Calculated properties

DD-RSH-CAM run on rhombohedral bismuth selenide, Br_Se defect, Wyckoff 6c, CN = 3 (Bi), d_avg = 2.85 Å finished: d_min(Br–Bi), q = +1 = 3.04 angstrom, off-center distance of the Br dopant, charge state +1 = 0.04 angstrom